Gd-doped layered hexagonal AlN (16.7% of cation sites, layers held flat), lattice-matched in plane to wurtzite (0001), biaxially strained by -3%, one SQS supercell (Al40Gd8N48) | r2SCAN+rVV10 | mean atomic charge of Al from Bader analysis: 2.48 e | mean atomic charge of Gd from Bader analysis: 1.92 e | mean atomic charge of N from Bader analysis: -2.38 e
gaseous Ti(OEt)3⁻, singlet, anion of: triethoxotitanium | ωB97X-D3(BJ) | energy of zero-point vibrations: 5.677 eV